According to DFT (r2SCAN), an O atom (bonded to 1 In, 1 Ga and 2 Zn; 2.93 Å from the defect) at an O vacancy holding one H (charge +1; as H on metal; the missing O was bonded to 1 In and 2 Zn; nearest metals Zn at 1.8 Å, In at 2.0 Å, Zn at 3.0 Å, Zn at 3.1 Å and Ga at 3.1 Å) in amorphous InGaZnO_x (In/Ga/Zn molar ratio 1/1/4) (remark: not checked against measurements; a learned potential made the glass; without the cell's charged background, about 0.2 eV higher per unit of positive charge; with the core hole its sign may differ) has an initial-state O 1s core-level shift (CLS) from the mean O binding energy in the defect-free film of 0.30 eV and a ΔE$_B$(O 1s, initial state) with respect to the same site in the defect-free cell of 0.14 eV.
At the DFT (r2SCAN) level, an O atom (bonded to 3 In; 2.92 Å from the defect) at an O vacancy (charge +2; the missing O was bonded to 4 In; nearest metals In at 2.1 Å, In at 2.4 Å, In at 2.6 Å, In at 2.6 Å and Zn at 3.4 Å) in amorphous InGaZnO_x (In/Ga/Zn molar ratio 10/1/1) (remark: not checked against measurements; a learned potential made the glass; without the cell's charged background, about 0.2 eV higher per unit of positive charge; with the core hole its sign may differ) shows an initial-state O 1s core-level shift (CLS) from the mean O binding energy in the defect-free film of -0.33 eV and a ΔE$_B$(O 1s, initial state) with respect to the same site in the defect-free cell of 0.29 eV.
At the DFT (r2SCAN) level, an O atom (of a hydroxyl; neighbours In at 2.27 Å (which has 5 O), In at 2.31 Å (6 O), In at 2.31 Å (5 O); H at 0.997 Å; 1.0 Å from the defect) at interstitial H (charge -1; as a hydroxyl; nearest metals In at 2.6 Å, In at 2.6 Å, Ga at 2.7 Å, Ga at 2.8 Å and In at 2.8 Å) in a-InGaZnO$_4$ (low density, 5.24 g/cc) (remark: not checked against measurements; a learned potential made the glass; metals trap two of the electrons, and in HSE06 such forms are almost never as stable as charge +1; without the cell's charged background, about 0.2 eV higher per unit of positive charge; with the core hole its sign may differ) shows an initial-state O 1s core-level shift (CLS) from the mean O binding energy in the defect-free film of 0.81 eV and a ΔE$_B$(O 1s, initial state) with respect to the same site in the defect-free cell of 0.51 eV.
At the DFT (r2SCAN) level, an O atom (bonded to 3 In and 1 Ga; 3.33 Å from the defect) at an O vacancy (charge +2; the missing O was bonded to 3 In and 1 Ga; nearest metals Ga at 1.9 Å, In at 2.3 Å, In at 2.5 Å, In at 2.5 Å and In at 3.4 Å) in amorphous In-Ga-O with In:Ga = 3:1 (remark: not checked against measurements; a learned potential made the glass; includes a lasting rearrangement of the glass; without the cell's charged background, about 0.2 eV higher per unit of positive charge; with the core hole its sign may differ) shows an initial-state O 1s core-level shift (CLS) from the mean O binding energy in the defect-free film of 0.06 eV and a ΔE$_B$(O 1s, initial state) with respect to the same site in the defect-free cell of 0.29 eV.
At the DFT (r2SCAN) level, an O atom (bonded to 2 In and 2 Zn; 3.24 Å from the defect) at an O vacancy holding one H (charge +1; as H on metal; the missing O was bonded to 3 In; nearest metals In at 2.1 Å, In at 2.1 Å, In at 2.6 Å, In at 3.3 Å and Zn at 3.5 Å) in amorphous InGaZnO_x (In/Ga/Zn molar ratio 2/1/2) (remark: not checked against measurements; a learned potential made the glass; without the cell's charged background, about 0.2 eV higher per unit of positive charge; with the core hole its sign may differ) shows an initial-state O 1s core-level shift (CLS) from the mean O binding energy in the defect-free film of -0.33 eV and a ΔE$_B$(O 1s, initial state) with respect to the same site in the defect-free cell of 0.02 eV.
According to DFT (r2SCAN), an O atom (bonded to 2 Ga and 1 Zn; 2.98 Å from the defect) at interstitial H (charge -1; as a hydroxyl; nearest metals Ga at 2.4 Å, Zn at 2.4 Å, Ga at 2.7 Å, Ga at 2.8 Å and Ga at 2.8 Å) in amorphous Ga-Zn oxide (Ga:Zn = 1:1) (remark: not checked against measurements; a learned potential made the glass; metals trap two of the electrons, and in HSE06 such forms are almost never as stable as charge +1; includes a lasting rearrangement of the glass; without the cell's charged background, about 0.2 eV higher per unit of positive charge; with the core hole its sign may differ) has an initial-state O 1s core-level shift (CLS) from the mean O binding energy in the defect-free film of 0.12 eV and a ΔE$_B$(O 1s, initial state) with respect to the same site in the defect-free cell of -0.16 eV.
According to DFT (r2SCAN), an O atom (bonded to 4 Zn; 2.69 Å from the defect) at interstitial H (charge -1; as H on metal; nearest metals Zn at 1.6 Å, In at 1.9 Å, Zn at 2.7 Å, Zn at 2.8 Å and Zn at 2.8 Å) in amorphous In-Zn-O with In:Zn = 1:2 (remark: not checked against measurements; a learned potential made the glass; the structure isn't a minimum in HSE06; usually not the lowest form at this charge; without the cell's charged background, about 0.2 eV higher per unit of positive charge; with the core hole its sign may differ) has an initial-state O 1s core-level shift (CLS) from the mean O binding energy in the defect-free film of 0.34 eV and a ΔE$_B$(O 1s, initial state) with respect to the same site in the defect-free cell of 0.23 eV.
At the DFT (r2SCAN) level, an O atom (bonded to 1 In and 2 Zn; 2.77 Å from the defect) at interstitial H (charge -1; as H on metal; nearest metals Zn at 1.7 Å, In at 2.0 Å, Zn at 3.0 Å, In at 3.0 Å and Zn at 3.5 Å) in amorphous InGaZnO_x (In/Ga/Zn molar ratio 2/1/3) (remark: not checked against measurements; a learned potential made the glass; usually not the lowest form at this charge; without the cell's charged background, about 0.2 eV higher per unit of positive charge; with the core hole its sign may differ) shows an initial-state O 1s core-level shift (CLS) from the mean O binding energy in the defect-free film of -0.44 eV and a ΔE$_B$(O 1s, initial state) with respect to the same site in the defect-free cell of -0.34 eV.
At the DFT (r2SCAN) level, an O atom (bonded to 3 In and 1 Ga; 3.45 Å from the defect) at an O vacancy holding one H (charge -1; as H on metal; the missing O was bonded to 1 Ga and 2 Zn; nearest metals Zn at 1.6 Å, Zn at 1.9 Å, Ga at 2.0 Å, Zn at 2.9 Å and Ga at 3.3 Å) in amorphous InGaZnO_x (In/Ga/Zn molar ratio 1/1/2) (remark: not checked against measurements; a learned potential made the glass; it may ionize in a larger cell; metals trap two of the electrons, and in HSE06 such forms are almost never as stable as charge +1; without the cell's charged background, about 0.2 eV higher per unit of positive charge; with the core hole its sign may differ) shows an initial-state O 1s core-level shift (CLS) from the mean O binding energy in the defect-free film of 0.35 eV and a ΔE$_B$(O 1s, initial state) with respect to the same site in the defect-free cell of -0.01 eV.
At the DFT (r2SCAN) level, an O atom (bonded to 1 In, 1 Ga and 1 Zn; 2.21 Å from the defect) at an O vacancy (charge +2; the missing O was bonded to 1 In and 2 Ga; nearest metals Ga at 2.0 Å, In at 2.4 Å, Ga at 2.6 Å, Zn at 2.6 Å and In at 3.2 Å) in amorphous In-Ga-Zn oxide (In:Ga:Zn = 1:2:1) (remark: not checked against measurements; a learned potential made the glass; includes a lasting rearrangement of the glass; without the cell's charged background, about 0.2 eV higher per unit of positive charge; with the core hole its sign may differ) shows an initial-state O 1s core-level shift (CLS) from the mean O binding energy in the defect-free film of 0.12 eV and a ΔE$_B$(O 1s, initial state) with respect to the same site in the defect-free cell of 0.41 eV.
At the DFT (r2SCAN) level, an O atom (bonded to 3 In and 1 Zn; 2.81 Å from the defect) at an O vacancy holding one H (charge +1; as H on metal; the missing O was bonded to 2 In, 1 Ga and 1 Zn; nearest metals Ga at 2.0 Å, In at 2.3 Å, In at 2.5 Å, Zn at 2.5 Å and In at 3.4 Å) in amorphous InGaZnO_x (In/Ga/Zn molar ratio 5/1/3) (remark: not checked against measurements; a learned potential made the glass; without the cell's charged background, about 0.2 eV higher per unit of positive charge; with the core hole its sign may differ) shows an initial-state O 1s core-level shift (CLS) from the mean O binding energy in the defect-free film of 0.26 eV and a ΔE$_B$(O 1s, initial state) with respect to the same site in the defect-free cell of 0.41 eV.
At the DFT (r2SCAN) level, an O atom (bonded to 1 In and 3 Zn; 3.43 Å from the defect) at interstitial H (charge -1; as a hydroxyl; nearest metals Zn at 2.5 Å, Zn at 2.6 Å, Zn at 2.7 Å, In at 2.8 Å and Zn at 3.0 Å) in amorphous In-Zn-O with In:Zn = 1:1 (remark: not checked against measurements; a learned potential made the glass; it may ionize in a larger cell; metals trap two of the electrons, and in HSE06 such forms are almost never as stable as charge +1; includes a lasting rearrangement of the glass; without the cell's charged background, about 0.2 eV higher per unit of positive charge; with the core hole its sign may differ) shows an initial-state O 1s core-level shift (CLS) from the mean O binding energy in the defect-free film of 0.11 eV and a ΔE$_B$(O 1s, initial state) with respect to the same site in the defect-free cell of 0.03 eV.
At the DFT (r2SCAN) level, an O atom (of a hydroxyl; neighbours Zn at 2.07 Å (which has 4 O), In at 2.12 Å (5 O); H at 0.974 Å; 0.97 Å from the defect) at interstitial H (charge +1; as a hydroxyl; nearest metals Zn at 2.4 Å, Zn at 2.5 Å, In at 2.6 Å, Ga at 2.6 Å and In at 2.7 Å) in amorphous InGaZnO_x (In/Ga/Zn molar ratio 1/3/2) (remark: not checked against measurements; a learned potential made the glass; without the cell's charged background, about 0.2 eV higher per unit of positive charge; with the core hole its sign may differ) shows an initial-state O 1s core-level shift (CLS) from the mean O binding energy in the defect-free film of 0.34 eV and a ΔE$_B$(O 1s, initial state) with respect to the same site in the defect-free cell of 1.04 eV.
At the DFT (r2SCAN) level, an O atom (bonded to 3 In and 1 Zn; 3.31 Å from the defect) at an O vacancy holding one H (charge +1; as H on metal; the missing O was bonded to 1 In, 1 Ga and 2 Zn; nearest metals Zn at 1.8 Å, Zn at 2.1 Å, In at 2.5 Å, Ga at 2.9 Å and Zn at 3.4 Å) in amorphous In-Ga-Zn oxide (In:Ga:Zn = 4:2:3) (remark: not checked against measurements; a learned potential made the glass; without the cell's charged background, about 0.2 eV higher per unit of positive charge; with the core hole its sign may differ) shows an initial-state O 1s core-level shift (CLS) from the mean O binding energy in the defect-free film of -0.06 eV and a ΔE$_B$(O 1s, initial state) with respect to the same site in the defect-free cell of 0.03 eV.
According to DFT (r2SCAN), an O atom (bonded to 3 Ga; 3.67 Å from the defect) at an O vacancy holding one H (charge -1; as H on metal; the missing O was bonded to 3 Ga; nearest metals Ga at 1.8 Å, Ga at 1.9 Å, Ga at 2.4 Å, Ga at 3.3 Å and Ga at 3.6 Å) in amorphous Ga2O3 (remark: not checked against measurements; a learned potential made the glass; metals trap two of the electrons, and in HSE06 such forms are almost never as stable as charge +1; without the cell's charged background, about 0.2 eV higher per unit of positive charge; with the core hole its sign may differ) has an initial-state O 1s core-level shift (CLS) from the mean O binding energy in the defect-free film of -0.35 eV and a ΔE$_B$(O 1s, initial state) with respect to the same site in the defect-free cell of 0.01 eV.
At the DFT (r2SCAN) level, an O atom (bonded to 4 Zn; 3.61 Å from the defect) at an O vacancy holding one H (charge +1; as H on metal; the missing O was bonded to 1 In and 4 Zn; nearest metals Zn at 1.8 Å, Zn at 2.2 Å, In at 2.2 Å, Zn at 2.6 Å and Zn at 2.7 Å) in amorphous In-Zn oxide (In:Zn = 1:5) (remark: not checked against measurements; a learned potential made the glass; without the cell's charged background, about 0.2 eV higher per unit of positive charge; with the core hole its sign may differ) shows an initial-state O 1s core-level shift (CLS) from the mean O binding energy in the defect-free film of -0.42 eV and a ΔE$_B$(O 1s, initial state) with respect to the same site in the defect-free cell of -0.24 eV.
According to DFT (r2SCAN), an O atom (bonded to 2 In and 2 Zn; 3.13 Å from the defect) at an O vacancy (charge 0; the missing O was bonded to 3 In and 1 Zn; nearest metals In at 1.7 Å, In at 2.1 Å, Zn at 2.3 Å, In at 2.4 Å and Zn at 3.3 Å) in amorphous InGaZnO_x (In/Ga/Zn molar ratio 4/1/1) (remark: not checked against measurements; a learned potential made the glass; it may ionize in a larger cell; with the core hole its sign may differ) has an initial-state O 1s core-level shift (CLS) from the mean O binding energy in the defect-free film of -0.26 eV and a ΔE$_B$(O 1s, initial state) with respect to the same site in the defect-free cell of 0.18 eV.
According to DFT (r2SCAN), an O atom (bonded to 2 In, 1 Ga and 1 Zn; 2.81 Å from the defect) at interstitial H (charge -1; as H on metal; nearest metals Zn at 1.7 Å, In at 1.8 Å, In at 2.7 Å, Zn at 3.3 Å and In at 3.4 Å) in amorphous InGaZnO_x (In/Ga/Zn molar ratio 1/3/6) (remark: not checked against measurements; a learned potential made the glass; usually not the lowest form at this charge; without the cell's charged background, about 0.2 eV higher per unit of positive charge; with the core hole its sign may differ) has an initial-state O 1s core-level shift (CLS) from the mean O binding energy in the defect-free film of -0.57 eV and a ΔE$_B$(O 1s, initial state) with respect to the same site in the defect-free cell of -0.05 eV.
According to DFT (r2SCAN), an O atom (neighbours Ga at 1.87 Å (which has 5 O), Zn at 1.97 Å (4 O), In at 2.07 Å (6 O), Zn at 2.32 Å (4 O); 3.83 Å from the defect) at interstitial H (charge -1; as H on metal; nearest metals Zn at 1.7 Å, Zn at 1.7 Å, In at 3.0 Å, In at 3.2 Å and Ga at 3.3 Å) in amorphous InGaZnO_x (In/Ga/Zn molar ratio 3/1/2) (remark: not checked against measurements; a learned potential made the glass; the structure isn't a minimum in HSE06; usually not the lowest form at this charge; includes a lasting rearrangement of the glass; without the cell's charged background, about 0.2 eV higher per unit of positive charge; with the core hole its sign may differ) has an initial-state O 1s core-level shift (CLS) from the mean O binding energy in the defect-free film of 0.02 eV and a ΔE$_B$(O 1s, initial state) with respect to the same site in the defect-free cell of -0.55 eV.
At the DFT (r2SCAN) level, an O atom (bonded to 1 In and 3 Zn; 2.74 Å from the defect) at interstitial H (charge -1; as H on metal; nearest metals Zn at 1.6 Å, Zn at 1.9 Å, In at 2.7 Å, Zn at 2.9 Å and Zn at 2.9 Å) in amorphous In-Zn-O with In:Zn = 1:3 (remark: not checked against measurements; a learned potential made the glass; usually not the lowest form at this charge; includes a lasting rearrangement of the glass; without the cell's charged background, about 0.2 eV higher per unit of positive charge; with the core hole its sign may differ) shows an initial-state O 1s core-level shift (CLS) from the mean O binding energy in the defect-free film of -0.08 eV and a ΔE$_B$(O 1s, initial state) with respect to the same site in the defect-free cell of 0.01 eV.
According to DFT (r2SCAN), an O atom (bonded to 4 In; 3.96 Å from the defect) at an O vacancy (charge 0; the missing O was bonded to 4 In; nearest metals In at 2.0 Å, In at 2.0 Å, In at 2.4 Å, In at 2.7 Å and In at 4.0 Å) in a-In$_2$O$_3$ (remark: not checked against measurements; a learned potential made the glass; it may ionize in a larger cell; with the core hole its sign may differ) has an initial-state O 1s core-level shift (CLS) from the mean O binding energy in the defect-free film of 0.39 eV and a ΔE$_B$(O 1s, initial state) with respect to the same site in the defect-free cell of -0.17 eV.
According to DFT (r2SCAN), an O atom (bonded to 1 In, 1 Ga and 1 Zn; 3.28 Å from the defect) at an O vacancy (charge 0; the missing O was bonded to 2 In and 2 Zn; nearest metals In at 1.6 Å, Zn at 1.8 Å, Zn at 2.1 Å, In at 2.3 Å and Ga at 3.7 Å) in amorphous InGaZnO_x (In/Ga/Zn molar ratio 5/1/6) (remark: not checked against measurements; a learned potential made the glass; with the core hole its sign may differ) has an initial-state O 1s core-level shift (CLS) from the mean O binding energy in the defect-free film of -0.35 eV and a ΔE$_B$(O 1s, initial state) with respect to the same site in the defect-free cell of 0.21 eV.
At the DFT (r2SCAN) level, an O atom (bonded to 3 Ga; 3.33 Å from the defect) at interstitial H (charge +1; as a hydroxyl; nearest metals Ga at 2.3 Å, Ga at 2.4 Å, Ga at 2.5 Å, Ga at 2.8 Å and Ga at 3.4 Å) in amorphous In-Ga-O with In:Ga = 1:5 (remark: not checked against measurements; a learned potential made the glass; includes a lasting rearrangement of the glass; without the cell's charged background, about 0.2 eV higher per unit of positive charge; with the core hole its sign may differ) shows an initial-state O 1s core-level shift (CLS) from the mean O binding energy in the defect-free film of -0.31 eV and a ΔE$_B$(O 1s, initial state) with respect to the same site in the defect-free cell of 0.19 eV.
According to DFT (r2SCAN), an O atom (neighbours Ga at 1.80 Å (which has 4 O), Ga at 1.81 Å (4 O), In at 2.60 Å (6 O)) in amorphous InGaZnO_x (In/Ga/Zn molar ratio 2/1/1) (defect-free, quenched sample 2) (remark: not checked against measurements; a learned potential made the glass) has an initial-state O 1s core-level shift (CLS) from the mean O binding energy in the defect-free film of -0.10 eV.